compound  space group  functional  result
Au2CuIn3Sn6  P3m1  PBE+D3  DOS near EF (about ±0.4 eV) 0.445 states/eV per atom
LiCaHgAl  F-43m  WC  computed band-gap energy 0.00 eV